First-principles data

Task: estimate the HSE06-D3(BJ)//r2SCAN+rVV10 with a CCSD(T) cluster correction result for the reaction SiH3Cl(g) → SiH2Cl* + H* (dissociative adsorption) at two bonded surface atoms (bare Si and bare Si) on Si(110) surface with its remaining dangling bonds terminated by H (1.25 nm² surface cell) (remark: r2SCAN+rVV10 missed its lab check on barriers).
Answer: transition-state energy relative to the adsorbed state 0.28 eV, saddle-point energy relative to the separated reactants -0.11 eV, barrier for the reverse reaction 2.32 eV and ΔE‡_overall, largest rise from any state to a subsequent one 0.28 eV

Task: estimate the r2SCAN+rVV10 result for the etch step (*O)SiF3 + NH3(g) → *OH + SiF3(NH2)(g) (NH3 breaking the last Si-O back bond; once the site has reacted with 2 HF) on single-silanol-terminated (101) surface of α-cristobalite SiO2 with a hydroxyl density of 4.9 nm⁻² (1.63 nm² surface cell) (remark: this method missed its lab check on barriers; a higher saddle may lie on the way; a lower path may exist).
Answer: intrinsic activation barrier (referenced to the adsorbed reactants) 1.59 eV, relative TS energy (separated reactants = 0) 0.62 eV, ΔE‡_rev (adsorbed products → TS) 0.72 eV and overall energy barrier (largest increase from any state to a subsequent one, including desorption) 1.63 eV

Q: What does rev-vdW-DF2//r2SCAN+rVV10 give for the reaction BCl* → B* + Cl* (decomposition of an adsorbed fragment; the group's Cl moves to a surface Ge atom that is three or more bonds from its site) bridging neighbouring atoms of two dimers in one row (Ge and Ge) on otherwise unpassivated Si(001)-(2×1) with Ge in the topmost layer (2.36 nm² surface cell) (remark: r2SCAN+rVV10 missed its lab check on barriers; the surface rearranged as it relaxed)?
A: The Ea is 1.12 eV and the barrier for the reverse reaction is 0.23 eV.

Task: estimate the r2SCAN+rVV10 result for the reaction N-SiH(NMe2)2* + H → N-Si(NMe2)2* + H2 (hydrogen abstraction by a radical; following N-H* + SiH(NMe2)3 → N-SiH(NMe2)2* + HNMe2; the grafted Si is bonded to one NH of the surface) on β-Si3N4(0001) surface with 6.0 NH2/nm² and 6.0 NH/nm² (1.50 nm² surface cell) (remark: not checked against measurements; no saddle was found).
Answer: barrier height with respect to the start of the path 0.00 eV and overall energy barrier including desorption (largest rise from any state to a later one) 0.05 eV